Computed values

Within PET-OMAD-S (machine-learned potential), In₂AlP₃(0 1 0) surface (Imm2, no. 44) (film thickness 12.2 Å) is found to have a γ_surf of 0.73 J m-2.

Within MACE-MPA-0 (machine-learned potential), P at the S position in zinc blende calcium sulfide (substitution level 1/16) is found to have an energy of substitution of 2.48 eV.

Pb at the Al position in ScAlO₃ (scandium aluminate) (R3c, no. 161) (25% Pb doping) was studied in GGA-PBE, where its total spin magnetic moment of the cell equals 0.998 μ_B and its largest atomic spin magnetic moment equals 0.232 μ_B.

Within r2SCAN meta-GGA, ordered Mg₀.₅Cd₀.₅Se(11-20) surface (R3m, no. 160) (film thickness 6.5 Å) is found to have a calculated min. direct gap of 2.488 eV.

The (001) surface of rock-salt ScN (Fm-3m) (15.8 Å film) was studied in DFT-LDA, where its γ_surf equals 1.50 J m-2.

ZrSi2-type hafnium digermanide(0 0 1) surface (film thickness 7.5 Å) was studied in GGA-PBEsol, where its average nearest-neighbor distance ⟨d_NN⟩ equals 2.626 Å, its slab thickness between the outermost nuclei equals 5.836 Å and its shortest nearest-neighbor distance equals 2.540 Å.

Within GGA-PBEsol, the (11-20) surface of SrIn2SbP (P63mc) (8.8 Å film) (remark: doubtful: it includes the strain energy of another functional's geometry) is found to have a γ_surf of 0.63 J m-2.

A neutral Hf vacancy (site 1 of 2) in ordered Hf₀.₇₅Zr₀.₂₅O₂ (I-42m, no. 121) (24-atom supercell, elemental reference states) was studied in SevenNet-0 (machine-learned potential), where its E_form equals 14.41 eV.

Within GGA-PBEsol, YSc₂N₃(0 1 0) surface (Immm, no. 71) (film thickness 4.6 Å) is found to have a conduction band minimum below the vacuum level of 2.71 eV.

CuAl5O8 (Pmna) was studied in GGA-PBEsol, where its calculated E_g equals 0.30 eV.

Within PW91, BiPd(11-20) surface (P6₃/mmc, no. 194) (film thickness 13.0 Å) is found to have a calculated E_g of 0.00 eV. Experimentally, bulk BiPd (orthorhombic, Cmc21) has a band gap of 0 eV (a metal, no gap).

BaCdAsF(1 0 0) surface (P4/nmm, no. 129) (film thickness 8.8 Å) was studied in PBE0@PBE, where its conduction band minimum below the vacuum level equals 2.05 eV.

Within r2SCAN meta-GGA, a neutral N vacancy (next to 6 Al) in ordered Sc₀.₂₅Al₀.₇₅N (Pm-3m, no. 221) (32 atoms/cell) is found to have a mean outward NN displacement Δr around the defect of 0.067 Å and a maximum host-atom displacement Δr_max of 0.067 Å.

Cs₂H₄AsPO₈ (Pm, no. 6) was studied in r2SCAN+rVV10, where its V/N equals 14.3 Å3/atom.

Within PET-OMat-S (machine-learned potential), Ni₂AsI(11-20) surface (P-6m2, no. 187) (film thickness 3.7 Å) is found to have a γ_surf of 0.16 J m-2.

Sr at the Na position in monoclinic sodium hydroxide (substitution level 1/16) was studied in GGA-PBEsol (remark: doubtful: the cell isn't fully relaxed), where its energy of substitution equals -0.97 eV.